Computed values

r2SCAN+rVV10 gives BaAuBi2 (Cmcm) a states at Fermi level with spin-orbit coupling of 0.40 per eV per atom.
r2SCAN gives K₃Tl(SeO₃)₂ (P3̄, no. 147) a mean electron effective mass of 1.20 m_e.
r2SCAN gives Ba₂Pt₃Zn (Pmm2, no. 25) a permittivity at 633 nm (ε1) of 7.4 and a permittivity at 633 nm (ε2) of 14.
r2SCAN predicts that MnFeAs₄ (P2/m, no. 10) has an elastic constant (C11) of 234 GPa, an elastic constant (C12) of 79.7 GPa, an elastic constant (C13) of 56.2 GPa, an elastic constant (C22) of 129 GPa, an elastic constant (C23) of 33.1 GPa and an elastic constant (C33) of 258 GPa.
r2SCAN predicts that CaPtZn (Pnma, no. 62) has a mean Bader charge (Ca) of 1.39 e, a mean Bader charge (Pt) of -1.54 e and a mean Bader charge (Zn) of 0.15 e.
r2SCAN gives CuAg6Zn5 (Immm) a unscreened plasma energy of free electrons of 8.80 eV, a least unscreened plasma energy over polarisations of 8.40 eV, a plasmonic quality −ε1/ε2 at 633 nm of 3.2, a sunlight absorbed by an opaque piece of 15 %, a daylight through a 10 nm film of 41 % and a width of hyperbolic range of 0.00 eV.
r2SCAN predicts that Yb₃AuO₆ (P1̄, no. 2) has an electron density of states mass of 27 m_e, an effective density of conduction states at 300 K of 3.4e+21 per cm³, a distance to the next conduction band of its spin of 0.00 eV, a hole mass of 6.1 m_e, a hole density of states mass of 7.7 m_e and an effective density of valence states at 300 K of 5.3e+20 per cm³.
r2SCAN predicts that L21 PrCu₂In has a bulk modulus of 85 GPa.
r2SCAN predicts that LuRh₃C (Pm3̄m, no. 221) has a unscreened plasma energy of free electrons of 1.59 eV, a lowest plasmon of 8.02 eV, a sunlight absorbed by an opaque piece of 47 %, a daylight through a 10 nm film of 15 % and a mean interband ε2 from 800 to 2500 nm of 27.
r2SCAN shifted to the HSE06 gap gives potassium metaarsenate (KAsO₃) (P1̄, no. 2) an onset of direct absorption at 1 per μm of 5.75 eV, a theoretical onset above band gap of 0.38 eV, an onset of direct absorption at 10 per μm of 6.30 eV, a direct absorption at 589 nm of 0.00 per μm and an efficiency of an ideal solar cell 0.5 μm thick by direct absorption of 0.0 %.
r2SCAN gives Sc2Ag2Zn15 (R-3m) a colour CIELAB (L*) of 78, a colour CIELAB (a*) of 1, a colour CIELAB (b*) of -3 and a colour CIELAB (C*) of 4.
r2SCAN gives KNaNbF₆ (C2/c, no. 15) an electrons per atom (filled shells, K 3p) of 6.0, a band centre from the valence band top (filled shells, K 3p) of -14.11 eV, an electrons per atom (filled shells, Nb 4d) of 2.5, a band centre from the valence band top (filled shells, Nb 4d) of -5.80 eV, an electrons per atom (filled shells, F 2p) of 5.6 and a band centre from the valence band top (filled shells, F 2p) of -6.55 eV.
r2SCAN predicts that YMg₁₄Ti (Pm, no. 6) has a shear modulus of 19.8 GPa, a Young's modulus of 51.0 GPa, a Poisson ratio of 0.29, a density of 2.16 g/cm³, a hydrostatic bulk modulus of 40.4 GPa and a universal anisotropy index of 4.3.
HSE06 predicts that FeTe3O7Br (P21/c) has a theoretical band gap of 2.81 eV.
r2SCAN gives Nb₂NiGe₂ (C2/m, no. 12) a states at the Fermi level per eV per atom of its element (Nb 4d) of 0.37, a states at the Fermi level per eV per atom of its element (Ni 3d) of 0.18, a states at the Fermi level per eV per atom of its element (Ge 4s) of 0.004 and a states at the Fermi level per eV per atom of its element (Ge 4p) of 0.043.
r2SCAN+rVV10 predicts that Rb₂SrNpS₄ (P2/m, no. 10) has an electron mass (along b) of 5.1 m_e and an electron mass (at 3° from a) of 10 m_e.
r2SCAN gives Mg3Ni4Ga (I4/mmm) a resistivity times mean free path along worst axis of 10.9 ×10⁻¹⁶ Ω m² and a spin polarisation of current of 51 %.
r2SCAN predicts that Sr₂Pt₃CuSi₄ (P4̄m2, no. 115) has a formation energy of -0.83 eV/atom.
r2SCAN shifted to the HSE06 gap gives CsSb(PO₄)₂ (R3̄, no. 148) a refractive index at long wavelengths of 1.62, an electronic permittivity of 2.63, a refractive index at 589 nm of 1.64, a birefringence at long wavelengths of 0.039, a birefringence at 589 nm of 0.045 and a Abbe number of 55.
r2SCAN predicts that Ni₄Pd₄Cu₅ (I4/m, no. 87) has a field gradient Vzz (Ni) of -3.29 ×10²¹ V/m², a field gradient's asymmetry (Ni) of 0.49, a quadrupole coupling size (Ni) of 12.9 MHz, a highest NQR line (Ni) of 6.71 MHz, a field gradient Vzz (Pd) of 2.43 ×10²¹ V/m² and a field gradient's asymmetry (Pd) of 0.71.
r2SCAN+SOC gives Sb2Se3 (R-3c) a valence spin splitting of 0.00 meV, a valence spin splitting coefficient α of 0.00 eV Å, a conduction spin splitting of 0.00 meV and a conduction spin splitting coefficient α of 0.00 eV Å.
r2SCAN predicts that AuIn₈Sn₂ (C2/m, no. 12) has a field gradient Vzz (Sn) of -5.60 ×10²¹ V/m² and a field gradient's asymmetry (Sn) of 0.66.
r2SCAN predicts that SrCuAl₃ (I4mm, no. 107) has a quadrupole coupling size (Cu) of 3.90 MHz and a highest NQR line (Cu) of 1.95 MHz.
r2SCAN+rVV10 predicts that K2PdSe2 (Immm) has an electrons per atom (filled shells, K 3p) of 6.0, a band centre from the valence band top (filled shells, K 3p) of -13.81 eV, an electrons per atom (filled shells, Pd 4d) of 9.0, a band centre from the valence band top (filled shells, Pd 4d) of -2.25 eV, an electrons per atom (filled shells, Se 4p) of 4.9 and a band centre from the valence band top (filled shells, Se 4p) of -2.09 eV.